Simulation summary

clean Mo(110), reaction [C4H9S]* + GaCl3 → Cl* + [C4H9S]GaCl2* at a full inhibitor layer of butanethiol (bound by BuSH → C4H9S* + ½ H2; 5.9 per nm²), less one molecule per cell,, A = 1.54 nm², P = 10 Pa | transition-state theory on r2SCAN+rVV10 (remark: not checked against measurements; from a constrained structure, not a true saddle; other bonds change too; the top may be a constrained point on the way into the layer; with estimated vibrations) | log10 of the net rate per site in s⁻¹ at 150 °C, for this reaction in the absence of competing ones -5.2 | log10 of the net rate per site in s⁻¹ at 250 °C, for this reaction in the absence of competing ones -4.2 | log10 of the net rate per site in s⁻¹ at 350 °C, for this reaction in the absence of competing ones -3.6
β-Si3N4(0001) with 6.0 OH and 6.0 NH per nm², reaction N-H* + HfI4 → N-HfI3* + HI, 1.50 nm² cell, gas at 10 Pa | transition-state theory on ωB97M-V//r2SCAN+rVV10 (remark: r2SCAN+rVV10 missed its lab check on sticking probabilities; includes a surface proton's move; other bonds change too; the saddle may be that of another motion; the slab has a lower form; with estimated vibrations) | log10 of the net rate per site in s⁻¹ at 150 °C, for this reaction in the absence of competing ones -16.0 | log10 of the net rate per site in s⁻¹ at 250 °C, for this reaction in the absence of competing ones -10.4 | log10 of the net rate per site in s⁻¹ at 350 °C, for this reaction in the absence of competing ones -7.0 | log10 of the net rate per site in s⁻¹ at 450 °C, for this reaction in the absence of competing ones -6.0
amorphous Al2O3 with 7.2 F per nm², reaction F* + RuO4 → RuO4F* (bound by one of its O in the place of that F), 1.11 nm² cell, gas at 10 Pa | transition-state theory on HSE06-D3(BJ)//r2SCAN+rVV10 (remark: r2SCAN+rVV10 missed its lab check on sticking probabilities; one patch of a glass that a learned potential made; the product can fall back, so it assumes a further step that takes 1 s; the slab has a lower form) | log10 of the net rate per site in s⁻¹ at 150 °C, for this reaction in the absence of competing ones -12.7 | log10 of the net rate per site in s⁻¹ at 250 °C, for this reaction in the absence of competing ones -12.7 | log10 of the net rate per site in s⁻¹ at 350 °C, for this reaction in the absence of competing ones -12.7 | log10 of the net rate per site in s⁻¹ at 450 °C, for this reaction in the absence of competing ones -12.7
clean Ru(0001), reaction [C4H9S]* + RuCpEt(CO)2 → Et* + [C4H9S]Ru(C5H5)(CO)2 (RuCpEt(CO)2 = dicarbonyl(cyclopentadienyl)(ethyl)ruthenium) at a full inhibitor layer of butanethiol (bound by BuSH → C4H9S* + ½ H2; 5.7 per nm²), A = 1.57 nm², P = 10 Pa | transition-state theory on r2SCAN+rVV10 (remark: not checked against measurements; from a constrained structure, not a true saddle; the final products' energy is unknown; with estimated vibrations) | log10 of the net rate per site in s⁻¹ at 150 °C, for this reaction in the absence of competing ones -65.8 | log10 of the net rate per site in s⁻¹ at 250 °C, for this reaction in the absence of competing ones -53.8 | log10 of the net rate per site in s⁻¹ at 350 °C, for this reaction in the absence of competing ones -45.6
clean W(110), reaction Mo(NtBu)2(NMe2)2 → Mo(NtBu)(NMe2)2* + NtBu* (Mo(NtBu)2(NMe2)2 = bis(tert-butylimido)bis(dimethylamido)molybdenum) at a full inhibitor layer of acetylacetone (enol) (bound by Hacac → C5H7O2* + ½ H2; 2.7 per nm²), A = 1.48 nm², P = 10 Pa | transition-state theory on rev-vdW-DF2//r2SCAN+rVV10 (remark: not checked against measurements; from a constrained structure, not a true saddle; the final products' energy is unknown; with estimated vibrations) | log10 of the net rate per site in s⁻¹ at 150 °C, for this reaction in the absence of competing ones -100.1 | log10 of the net rate per site in s⁻¹ at 250 °C, for this reaction in the absence of competing ones -82.3 | log10 of the net rate per site in s⁻¹ at 350 °C, for this reaction in the absence of competing ones -70.1
TiN (100), bare, reaction [C2F3O2]* + Ru(tmm)(CO)3 → [C2F3O2]Ru(tmm)(CO)2* + CO (Ru(tmm)(CO)3 = tricarbonyl(trimethylenemethane)ruthenium) at a full inhibitor layer of CF3COOH (bound by CF3COOH → C2O2F3* + ½ H2; 5.6 per nm²), A = 1.78 nm², P = 10 Pa | transition-state theory on r2SCAN+rVV10 (remark: not checked against measurements; from a constrained structure, not a true saddle; its electronic state is in doubt; the final products' energy is unknown; with estimated vibrations) | log10 of the net rate per site in s⁻¹ at 150 °C, for this reaction in the absence of competing ones -91.0 | log10 of the net rate per site in s⁻¹ at 250 °C, for this reaction in the absence of competing ones -74.0 | log10 of the net rate per site in s⁻¹ at 350 °C, for this reaction in the absence of competing ones -62.5
4H-SiC(0001), with one H on each top Si atom, reaction Si-H* + Ru(EtCp)2 → Si-Ru(EtCp)* + EtCpH (Ru(EtCp)2 = bis(ethylcyclopentadienyl)ruthenium), 0.98 nm² cell, gas at 10 Pa | transition-state theory on optB88-vdW//r2SCAN+rVV10 (remark: r2SCAN+rVV10 missed its lab check on sticking probabilities; a lower path may exist; crowded by its periodic images; on the hexagonally stacked one of this polytype's two terraces; the saddle covers only part of the step; the saddle may be that of another motion) | log10 of the net rate per site in s⁻¹ at 150 °C, for this reaction in the absence of competing ones -29.3 | log10 of the net rate per site in s⁻¹ at 250 °C, for this reaction in the absence of competing ones -23.8 | log10 of the net rate per site in s⁻¹ at 350 °C, for this reaction in the absence of competing ones -20.0 | log10 of the net rate per site in s⁻¹ at 450 °C, for this reaction in the absence of competing ones -17.3
Si(100)-(2×1), with one H on each dimer atom, reaction Si-H* + BCl3 → Si-Cl* + BHCl2, 1.18 nm² cell, gas at 10 Pa | transition-state theory on ωB97M-V//r2SCAN+rVV10 (remark: r2SCAN+rVV10 missed its lab check on sticking probabilities) | log10 of the net rate per site in s⁻¹ at 150 °C, for this reaction in the absence of competing ones -5.1 | log10 of the net rate per site in s⁻¹ at 250 °C, for this reaction in the absence of competing ones -4.1 | log10 of the net rate per site in s⁻¹ at 350 °C, for this reaction in the absence of competing ones -3.3 | log10 of the net rate per site in s⁻¹ at 450 °C, for this reaction in the absence of competing ones -2.8
amorphous WO3 surface bearing 4.1 OH groups per square nanometer, a model of the native oxide on W metal, reaction MoCl5 → MoCl4* + Cl* at a full inhibitor layer of butanethiol (bound by BuSH + OH* → C4H9S* + H2O; 4.1 per nm²), less one molecule per cell,, A = 1.46 nm², P = 10 Pa | transition-state theory on rev-vdW-DF2//r2SCAN+rVV10 (remark: not checked against measurements; a product has no bond to the surface, and might desorb; from a constrained structure, not a true saddle; one patch of a glass that a learned potential made; the product can fall back, so it assumes a further step that takes 1 s; with estimated vibrations) | log10 of the net rate per site in s⁻¹ at 250 °C, for this reaction in the absence of competing ones -3.8 | log10 of the net rate per site in s⁻¹ at 400 °C, for this reaction in the absence of competing ones -5.6 | log10 of the net rate per site in s⁻¹ at 550 °C, for this reaction in the absence of competing ones -7.0
a-SiO2 with a surface OH coverage of 4.1 per nm², reaction O-H* + Ru(EtCp)2 → O-Ru(EtCp)* + EtCpH (Ru(EtCp)2 = bis(ethylcyclopentadienyl)ruthenium) at a full inhibitor layer of butyl(dimethylamino)dimethylsilane (bound by SiMe2(nBu)(NMe2) + H* → SiC6H15* + C2H7N; 2.1 per nm²), less one molecule per cell,, A = 1.45 nm², P = 10 Pa | transition-state theory on rev-vdW-DF2//r2SCAN+rVV10 (remark: not checked against measurements; an unconfirmed saddle; one patch of a glass that a learned potential made; the separated products may be too high; the slab has a lower form; with estimated vibrations) | log10 of the net rate per site in s⁻¹ at 150 °C, for this reaction in the absence of competing ones -19.8 | log10 of the net rate per site in s⁻¹ at 250 °C, for this reaction in the absence of competing ones -15.8 | log10 of the net rate per site in s⁻¹ at 350 °C, for this reaction in the absence of competing ones -13.0
a-HfO2 with a surface OH coverage of 6.7 per nm², reaction Hf(NMe2)4 → HfC8H24N4(H)* (in which the surface's O-H bond parts, with what it took from the surface in brackets; Hf(NMe2)4 = tetrakis(dimethylamido)hafnium) at a full inhibitor layer of butanethiol (bound by BuSH + OH* → C4H9S* + H2O; 3.3 per nm²), A = 1.19 nm², P = 10 Pa | transition-state theory on r2SCAN+rVV10 (remark: not checked against measurements; one patch of a glass that a learned potential made; the product can fall back, so it assumes a further step that takes 1 s; with estimated vibrations) | log10 of the net rate per site in s⁻¹ at 150 °C, for this reaction in the absence of competing ones -2.2 | log10 of the net rate per site in s⁻¹ at 250 °C, for this reaction in the absence of competing ones -5.7 | log10 of the net rate per site in s⁻¹ at 350 °C, for this reaction in the absence of competing ones -8.2
clean Co(0001), reaction [C6H17N2Si]* + HfCl4 → Cl* + [C6H17N2Si]HfCl3* at a full inhibitor layer of bis(dimethylamino)dimethylsilane (bound by SiMe2(NMe2)2 → SiC6H17N2* + ½ H2; 0.7 per nm²), A = 1.47 nm², P = 10 Pa | transition-state theory on rev-vdW-DF2//r2SCAN+rVV10 (remark: not checked against measurements; from a constrained structure, not a true saddle; other bonds change too; the product can fall back, so it assumes a further step that takes 1 s; with estimated vibrations) | log10 of the net rate per site in s⁻¹ at 150 °C, for this reaction in the absence of competing ones -5.9 | log10 of the net rate per site in s⁻¹ at 250 °C, for this reaction in the absence of competing ones -4.0 | log10 of the net rate per site in s⁻¹ at 350 °C, for this reaction in the absence of competing ones -3.2
hydroxylated m-ZrO2(-111) with 4.5 bridging OH/nm², reaction O-H* + hexyne → O-(hexyne·H)* (hexyne = 3-hexyne), A = 1.33 nm², P = 10 Pa | transition-state theory on HSE06-D3(BJ)//r2SCAN+rVV10 (remark: r2SCAN+rVV10 missed its lab check on sticking probabilities; a lower path may exist; the product can fall back, so it assumes a further step that takes 1 s) | log10 of the net rate per site in s⁻¹ at 150 °C, for this reaction in the absence of competing ones -5.0 | log10 of the net rate per site in s⁻¹ at 250 °C, for this reaction in the absence of competing ones -4.2 | log10 of the net rate per site in s⁻¹ at 350 °C, for this reaction in the absence of competing ones -4.3 | log10 of the net rate per site in s⁻¹ at 450 °C, for this reaction in the absence of competing ones -5.6
a-Ta2O5 with a surface OH coverage of 4.7 per nm², reaction [C4H9O3P]H* + MoCl5 → [C4H9O3P]MoCl4* + HCl at a full inhibitor layer of butylphosphonic acid (bound by BuPO3H2 + OH* → PC4H10O3* + H2O; 4.7 per nm²), less one molecule per cell,, A = 1.27 nm², P = 10 Pa | transition-state theory on optB88-vdW//r2SCAN+rVV10 (remark: not checked against measurements; a chelated product may be lower; from a constrained structure, not a true saddle; one patch of a glass that a learned potential made; the products lie above the transition state; the reference layer relaxed to a lower form; the separated products may be too high; the slab has a lower form; with estimated vibrations) | log10 of the net rate per site in s⁻¹ at 250 °C, for this reaction in the absence of competing ones 4.1 | log10 of the net rate per site in s⁻¹ at 400 °C, for this reaction in the absence of competing ones 4.0 | log10 of the net rate per site in s⁻¹ at 550 °C, for this reaction in the absence of competing ones 3.8
bare (010) surface plane of NiSi (Pnma indexing, shortest cell edge along b), reaction H2 → H* + H*, A = 1.13 nm², P = 10 Pa | transition-state theory on rev-vdW-DF2//r2SCAN+rVV10 (remark: r2SCAN+rVV10 missed its lab check on barriers; assumes that the H is carried off; the slab has a lower form) | log10 of the net rate per site in s⁻¹ at 150 °C, for this reaction in the absence of competing ones 0.2 | log10 of the net rate per site in s⁻¹ at 250 °C, for this reaction in the absence of competing ones 0.7 | log10 of the net rate per site in s⁻¹ at 350 °C, for this reaction in the absence of competing ones 1.1 | log10 of the net rate per site in s⁻¹ at 450 °C, for this reaction in the absence of competing ones 1.3
clean (001) surface of C54-type TiSi2, reaction RuCp2 → C10H9Ru* + H* (by C-H scission, with further changes of bonds; RuCp2 = bis(cyclopentadienyl)ruthenium), A = 1.57 nm², P = 10 Pa | transition-state theory on r2SCAN+rVV10 (remark: this method missed its lab check on sticking probabilities; a higher saddle may lie on the way; includes a rearrangement of the surface; other bonds change too; the adsorbed molecule has a nearly broken bond; the slab has a lower form) | log10 of the net rate per site in s⁻¹ at 150 °C, for this reaction in the absence of competing ones 4.2 | log10 of the net rate per site in s⁻¹ at 250 °C, for this reaction in the absence of competing ones 4.2 | log10 of the net rate per site in s⁻¹ at 350 °C, for this reaction in the absence of competing ones 4.1 | log10 of the net rate per site in s⁻¹ at 450 °C, for this reaction in the absence of competing ones 4.1